First-principles data

HSE06 predicts that orthorhombic AlAsIn<sub>4</sub>P<sub>4</sub> (space group Imm2) has a theoretical largest gap near E<sub>F</sub> of 1.514 eV and a theoretical energy separation between the highest filled and lowest empty states of 1.514 eV.
vdW-DF3-opt1 gives Se substituting for S in MgZn3S4 (space group I-42m) (1 in 16) (remark: doubtful: it includes the strain energy of another functional's geometry) a ΔE<sub>sub</sub> of 0.56 eV.
vdW-DF2 gives neutral B at an interstitial site (B<sub>i</sub>) in hexagonal GaNNb<sub>2</sub> (space group P6<sub>3</sub>/mmc) (32-atom cell) an electronic DOS in a window of about ±0.4 eV centered on the Fermi energy of 0.488 states/eV per atom.
r²SCAN gives orthorhombic Br<sub>3</sub>K<sub>2</sub>Tl (space group Immm) a formation energy per atom of -1.74 eV per atom.